DFT results

Task: estimate the r2SCAN meta-GGA result for RbTi2N3 (P-3m1) (remark: without LO-TO splitting).
Answer: maximum zone-center phonon frequency (no LO-TO splitting) 672 cm-1

Task: estimate the r2SCAN+rVV10 result for CsK2Au3Sb2 (R-3m) (remark: without LO-TO splitting).
Answer: maximum zone-center phonon frequency (no LO-TO splitting) 191 cm-1

Task: estimate the r2SCAN meta-GGA result for Na3LuF6 (R3) (remark: without LO-TO splitting).
Answer: maximum zone-center phonon frequency (no LO-TO splitting) 476 cm-1

Task: estimate the r2SCAN+rVV10 result for caesium tin bromide (I4/mcm) (remark: without LO-TO splitting).
Answer: maximum zone-center phonon frequency (no LO-TO splitting) 157 cm-1

Q: What does HSE06 hybrid DFT give for CsLu(CO3)2 (I-4m2) (remark: without LO-TO splitting)?
A: The maximum zone-center phonon frequency (no LO-TO splitting) is 1597 cm-1.

Task: estimate the r2SCAN+rVV10 result for NaOH·2H2O (Cm) (remark: without LO-TO splitting).
Answer: maximum zone-center phonon frequency (no LO-TO splitting) 3762 cm-1

Q: What does r2SCAN meta-GGA give for AgSbP2Se6 (P2_1) (remark: without LO-TO splitting)?
A: The maximum zone-center phonon frequency (no LO-TO splitting) is 478 cm-1.

Q: What does r2SCAN meta-GGA give for BaMg2F6 (P4/mmm) (remark: without LO-TO splitting)?
A: The maximum zone-center phonon frequency (no LO-TO splitting) is 644 cm-1.

Task: estimate the r2SCAN+rVV10 result for KVCl6 (C2/c) (remark: without LO-TO splitting).
Answer: maximum zone-center phonon frequency (no LO-TO splitting) 387 cm-1

Task: estimate the r2SCAN meta-GGA result for LaOBr (P4/nmm) (remark: without LO-TO splitting).
Answer: maximum zone-center phonon frequency (no LO-TO splitting) 455 cm-1

Task: estimate the HSE06 hybrid DFT result for K3BiF6 (Fm-3m) (remark: without LO-TO splitting).
Answer: maximum zone-center phonon frequency (no LO-TO splitting) 483 cm-1

Task: estimate the r2SCAN meta-GGA result for TbScTa2O8 (P2) (remark: without LO-TO splitting).
Answer: maximum zone-center phonon frequency (no LO-TO splitting) 824 cm-1

Task: estimate the r2SCAN meta-GGA result for CsTaB2O6 (Amm2) (remark: without LO-TO splitting).
Answer: maximum zone-center phonon frequency (no LO-TO splitting) 1380 cm-1

Task: estimate the r2SCAN meta-GGA result for Na2Ni3S4 (Fddd) (remark: without LO-TO splitting).
Answer: maximum zone-center phonon frequency (no LO-TO splitting) 388 cm-1

Q: What does r2SCAN+D4 give for AlNb(CN2)4 (P2/c) (remark: without LO-TO splitting)?
A: The maximum zone-center phonon frequency (no LO-TO splitting) is 2303 cm-1.

Task: estimate the r2SCAN+D4 result for ZrCl3 (P-62m) (remark: without LO-TO splitting).
Answer: maximum zone-center phonon frequency (no LO-TO splitting) 327 cm-1